First-principles data

silver sulfide iodide (Ag₃SI) in R3, rhombohedral, Cl-on-S substitution (ClS), site fraction 1/7 by TASK => calculated largest spacing between adjacent energy levels near the Fermi level 1.298 eV, calculated occupied-unoccupied gap 0.000 eV [measured: undoped Ag3SI (β, Pm-3m): optical gap = 1.11 eV (298 K, annealed, photoacoustic spectroscopy)]